Crystal  System  Method  Remark  Result
aminated (001)-oriented monoclinic HfO$_{2}$ with surface densities of 3.8 nm⁻² for bridging NH$_{2}$ and 3.8 nm⁻² for bridging OH  surface Hf atom (bonded to 6 O; 1.7 Å below the adsorbate-free surface's top heavy atom) beside reacted O3 (split into HO2 (with H from the slab, on Hf) and H2NO (with NH2 from the slab, with no bond to the surface)), coverage 0.95 per nm²  HSE06 ΔSCF on r2SCAN+rVV10 geometries  its lab check passed, but had no case like this; the surface is metastable, as it has a lower form; other products may be lower; less sure for a transition metal in a compound  core-level Hf 4f7/2 binding-energy shift (relative to the substrate's own line) 0.06 eV
clean InP(110)  Hf atom (bonded to 3 N and 5 C) of intact adsorbed HfCp(NMe2)3, coverage 0.68 per nm²  r2SCAN ΔSCF on r2SCAN+rVV10 geometries  not checked against measurements; less sure for a transition metal in a compound  core-level Hf 4f7/2 binding-energy shift (relative to Hf bonded to 3 N and 5 C in gaseous HfCp(NMe2)3) 0.67 eV; initial-state part of the Hf 4f7/2 shift (relative to Hf bonded to 3 N and 5 C in gaseous HfCp(NMe2)3) 1.75 eV; final-state (screening) part of the Hf 4f7/2 shift (relative to Hf bonded to 3 N and 5 C in gaseous HfCp(NMe2)3) -1.08 eV
bare Ge(100) slab with p(2×2) dimer buckling  Hf atom (in C6H18HfN3; bonded to 2 N and 2 H, and to 2 Ge of the surface) of the adsorbed product of the step Hf(NMe2)3* → Hf(NMe2)2* + NMe2* (earlier: Hf(NMe2)4 dissociates at its bond to NMe2), coverage 0.78 per nm²  r2SCAN ΔSCF on r2SCAN+rVV10 geometries  not checked against measurements; the product may have lower forms; less sure, as electrons probably drifted into a level that the hole pulls down; less sure for a transition metal in a compound  core-level Hf 4f7/2 binding-energy shift (relative to Hf bonded to 4 N in gaseous Hf(NMe2)4) 0.67 eV; final-state (screening) part of the Hf 4f7/2 shift (relative to Hf bonded to 4 N in gaseous Hf(NMe2)4) -2.39 eV
(001)-oriented monoclinic ZrO$_{2}$ after surface hydroxylation (7.5 × 10¹⁴ OH/cm² in bridging sites)  Hf atom (in C7H11HfN; bonded to N and 5 C, and to 3 O of the surface) of the adsorbed product of the step O-H* + O-Hf(C5H5)(NMe2)2* → (O)2Hf(C5H5)(NMe2)* + HNMe2 (earlier: HfCp(NMe2)3 binds at O-H and loses NMe2 as HNMe2), coverage 0.93 per nm²  r2SCAN ΔSCF on r2SCAN+rVV10 geometries  not checked against measurements; the product may have lower forms; less sure for a transition metal in a compound  core-level Hf 4f7/2 binding-energy shift (relative to Hf bonded to 3 N and 5 C in gaseous HfCp(NMe2)3) 0.77 eV; initial-state part of the Hf 4f7/2 shift (relative to Hf bonded to 3 N and 5 C in gaseous HfCp(NMe2)3) 1.59 eV; final-state (screening) part of the Hf 4f7/2 shift (relative to Hf bonded to 3 N and 5 C in gaseous HfCp(NMe2)3) -0.82 eV
hydroxylated hexagonal La2O3(0001), with 10.0 OH per nm²  Hf atom (in C9H24HfN3; bonded to 3 N, and to 2 O of the surface) of the adsorbed product of the step O-H* + Hf(NEtMe)4 → O-Hf(NEtMe)3* + HNEtMe, coverage 0.83 per nm²  PBEsol ΔSCF on r2SCAN+rVV10 geometries  not checked against measurements; one of several forms of this termination; the surface is metastable, as it has a lower form; the product may have lower forms; a little less sure, as it converged slowly; less sure for a transition metal in a compound  core-level Hf 4f7/2 binding-energy shift (relative to Hf bonded to 4 N in gaseous Hf(NEtMe)4) -1.35 eV
Mo(110), with half a layer of O in threefold hollows (2×1)  Hf atom (in C12H27HfO3; bonded to 3 O, and to 2 O of the surface) of reacted Hf(OtBu)4 (split into C12H27HfO3 (on O) and C4H9O (on Mo)), coverage 0.55 per nm²  RPBE ΔSCF on r2SCAN+rVV10 geometries  not checked against measurements; other products may be lower; less sure for a transition metal in a compound  core-level Hf 4f7/2 binding-energy shift (relative to Hf bonded to 4 O in gaseous Hf(OtBu)4, after adding the adsorbate-free surface's work function) -0.10 eV